beta-Ga<sub>2</sub>O<sub>3</sub> (space group C2/m), C on the O site, charge -1, spin 1/2, on the O site with 3 Ga at a mean 1.87 Å, about Cs symmetry, nucleus: O with 3 Ga at 1.84 to 1.95 Å, 2.77 Å from the atom with the most spin; DD-PBE0 on HSE06 geometries; a<sub>iso</sub>(¹⁷O): -31.0 MHz; anisotropic part b of the ¹⁷O hyperfine interaction (A∥ = a<sub>iso</sub> + 2b): -6.76 MHz; ¹⁷O C<sub>Q</sub>: 6.58 MHz; net spin within the atom's Voronoi cell: 0.047 electrons
α-Al<sub>2</sub>O<sub>3</sub> (space group R-3c), O self-interstitial complexed with Ga on the Al site, charge -1, spin 1/2, about C1 symmetry, nucleus: O with 3 Al at 1.85 to 2.05 Å and 1 O at 1.86 Å, part of the defect, 1.86 Å from the atom with the most spin; PBEsol on HSE06 geometries (remark: this charge is never the stable one); a<sub>iso</sub>(¹⁷O): -52.7 MHz; anisotropic part b of the ¹⁷O hyperfine interaction (A∥ = a<sub>iso</sub> + 2b): -73.1 MHz; ¹⁷O C<sub>Q</sub>: -5.71 MHz; net spin within the atom's Voronoi cell: 0.421 electrons
ordered Hf<sub>0.5</sub>Zr<sub>0.5</sub>O<sub>2</sub> (space group Pc), Y on the Zr site complexed with Ti on the Hf site, polar orthorhombic phase, Hf and Zr in alternate (001) planes, charge 0, spin 1/2, about C1 symmetry, nucleus: O with 1 Ti at 1.93 Å, 1 Zr at 2.29 Å and 1 Hf at 2.46 Å, 2.23 Å from the atom with the most spin; HSE06 (remark: a lower, rearranged state exists); a<sub>iso</sub>(¹⁷O): -53.8 MHz; anisotropic part b of the ¹⁷O hyperfine interaction (A∥ = a<sub>iso</sub> + 2b): -77.6 MHz; ¹⁷O C<sub>Q</sub>: -7.34 MHz; asymmetry parameter of the electric-field-gradient (EFG) tensor: 0.39; net spin within the atom's Voronoi cell: 0.492 electrons; spin-up minus spin-down s occupation in the atom's PAW sphere: 0.010 electrons
HfO<sub>2</sub> (space group Pca2<sub>1</sub>), Ta on the Hf site complexed with La on the Hf site, charge -1, spin 1/2, about C1 symmetry, nucleus: O with 1 Ta at 1.94 Å, 1 Hf at 2.05 Å and 1 La at 2.41 Å, 1.94 Å from the atom with the most spin; PBEsol on HSE06 geometries (remark: the electron may be partly the host's own); a<sub>iso</sub>(¹⁷O): 3.01 MHz; anisotropic part b of the ¹⁷O hyperfine interaction (A∥ = a<sub>iso</sub> + 2b): -2.53 MHz; ¹⁷O C<sub>Q</sub>: -1.20 MHz; net spin within the atom's Voronoi cell: 0.039 electrons
baddeleyite (ZrO<sub>2</sub>), Ti on the Zr site complexed with C on the O site, charge +1, spin 1/2, on the O site with 3 Zr at a mean 2.09 Å, about C1 symmetry, nucleus: O with 3 Zr at 2.04 to 2.15 Å, 2.85 Å from the atom with the most spin; PBEsol on HSE06 geometries (remark: this charge is never the stable one); a<sub>iso</sub>(¹⁷O): -11.7 MHz; anisotropic part b of the ¹⁷O hyperfine interaction (A∥ = a<sub>iso</sub> + 2b): -4.43 MHz; ¹⁷O C<sub>Q</sub>: 0.57 MHz; net spin within the atom's Voronoi cell: 0.034 electrons
low quartz (SiO<sub>2</sub>), Sn on the Si site complexed with Sn on the Si site, charge -1, spin 1/2, about C1 symmetry, nucleus: O with 2 Sn at 1.97 to 2.03 Å, with the most spin; HSE06 (remark: a lower, rearranged state exists); a<sub>iso</sub>(¹⁷O): -106 MHz; anisotropic part b of the ¹⁷O hyperfine interaction (A∥ = a<sub>iso</sub> + 2b): -60.8 MHz; ¹⁷O C<sub>Q</sub>: 6.12 MHz; asymmetry parameter of the electric-field-gradient (EFG) tensor: 0.26; net spin within the atom's Voronoi cell: 0.350 electrons; spin-up minus spin-down s occupation in the atom's PAW sphere: 0.014 electrons
wurtzite ZnO (space group P63mc), Ag on Zn's site next to Li on Zn's site, charge -1, spin 1/2, about Cs symmetry, nucleus: O with 1 Li at 1.92 Å and 3 Zn at 1.93 Å, 4.6 Å from the atom with the most spin; DD-PBE0 on HSE06 geometries; a<sub>iso</sub>(¹⁷O): -1.51 MHz; anisotropic part b of the ¹⁷O hyperfine interaction (A∥ = a<sub>iso</sub> + 2b): -1.46 MHz; ¹⁷O C<sub>Q</sub>: 3.10 MHz; net spin within the atom's Voronoi cell: 0.008 electrons
MgO (space group Fm-3m), Al on Mg's site next to Ti on Mg's site, charge 0, spin 3/2, about C2v symmetry, nucleus: O with 5 Mg at 2.00 to 2.10 Å and 1 Ti at 2.23 Å, 2.23 Å from the atom with the most spin, mean of 2 alike, the lower in isotropic coupling's size of 2 such; DD-PBE0 on HSE06 geometries; a<sub>iso</sub>(¹⁷O): -0.46 MHz; anisotropic part b of the ¹⁷O hyperfine interaction (A∥ = a<sub>iso</sub> + 2b): 1.20 MHz; ¹⁷O C<sub>Q</sub>: -0.16 MHz; net spin within the atom's Voronoi cell: 0.070 electrons